Computed values

4H-SiC (P63mc) with Zn on 1.56% of the Si sites (7.6×10²⁰ cm⁻³), periodic array of neutral dopants, site beside 4 C (hexagonal), at the undoped r2SCAN lattice, site symmetry 3m, no spin-orbit coupling
functional: HSE06 on r2SCAN geometries
remark: not checked against measurements
calculated band gap E_g of the undoped host: 3.136 eV